When TaNbAsP (space group Imm2) is calculated with r2SCAN+SOC, the density of states N(E) averaged over approximately EF ± 0.4 eV is 0.203 states/eV per atom. We ran PW91 on the neutral La vacancy in CaCu5-type lanthanum pentanickel (space group P6/mmm) (36-atom simulation cell) and found that its density of states N(E) averaged over approximately EF ± 0.4 eV is 1.209 states/eV per atom, its DOS spin polarization near EF is -34.12 % and its largest local spin magnetic moment μ_spin is 0.424 Bohr magnetons. We ran r2SCAN+D3(BJ) on the neutral S vacancy (next to 3 Mo) in VMoS₄ (space group P6̄m2) (24-atom simulation cell) and found that its density of states N(E) averaged over approximately EF ± 0.4 eV is 0.217 states/eV per atom, its DOS spin polarization near EF is -35.06 %, its cell spin magnetic moment is 3.702 Bohr magnetons and its largest local spin magnetic moment μ_spin is 0.845 Bohr magnetons. We ran r2SCAN+rVV10 on Ni₄Ir₂FeGe (space group Pmmm) (-0.5% biaxial strain in the (100) plane, indexed on the ordered cell) and found that its density of states N(E) averaged over approximately EF ± 0.4 eV is 0.617 states/eV per atom, its DOS spin polarization near EF is -25.88 % and its largest local spin magnetic moment μ_spin is 3.217 Bohr magnetons. When In substituting for Bi in Ni2AsBi (space group P-6m2) (1 in 8) is calculated with DFT (PBEsol), the density of states N(E) averaged over approximately EF ± 0.4 eV is 0.587 states/eV per atom. We ran r2SCAN meta-GGA on Li substituting for Ru in Heusler TiRu2Al (space group Fm-3m) (1 in 16) (remark: doubtful) and found that its density of states N(E) averaged over approximately EF ± 0.4 eV is 0.599 states/eV per atom. We ran DFT (PBEsol) on the neutral Mo vacancy in MoTaV₂C₄ (space group C2/m) (32-atom simulation cell) and found that its density of states N(E) averaged over approximately EF ± 0.4 eV is 0.433 states/eV per atom. We ran DFT (PBE) on As substituting for Si (next to 9 Si, 2 Ti and 3 Zr) in ZrTiSi4 (space group F222) (25% As) and found that its density of states N(E) averaged over approximately EF ± 0.4 eV is 0.331 states/eV per atom.